YNa2KBr5Cl (P1, No. 1) by r2SCAN => mixing energy relative to KNa2YCl6 and KNa2YBr6 in the R3 structure -1.577 meV atom⁻¹